Simulation summary

When the aqueous conversion of [WO3(H3SiO4)]⁻ (tetrahedral, singlet, ligand bound by 1 O, protonated at O ×3) to [WO2(H3SiO4)(OH)2(H2O)]⁻ (octahedral, singlet, ligand bound by 1 O, protonated at O ×3) (balanced by liquid water; ligand, in any protonation state: silicate) is calculated with ωB97M-V/SMD//B3LYP-D4 with no outer waters (remark: not checked against measurements), the standard ΔG at 25 °C is 22.2 kJ mol⁻¹. When the aqueous conversion of [Cu(C3H2O4)(H2O)2]⁻ (T-shaped, singlet, ligand bound by 1 carboxyl O) to [Cu(C3H2O4)(H2O)]⁻ (T-shaped, singlet, ligand bound by 2 carboxyl O) (balanced by liquid water; ligand, in any protonation state: malonate) is calculated with LC-ωPBE-D3(BJ)/SMD//B3LYP-D4 with no outer waters (remark: not checked against measurements), the standard ΔG at 25 °C is -16.1 kJ mol⁻¹.